With rev-vdW-DF2, we obtain for triclinic MgGa2TeSe3 (P1) (remark: doubtful: it includes the strain energy of another functional's geometry) an energy of mixing from MgGa2Te4 and MgGa2Se4 in the I-4 structure of 8.634 meV/atom.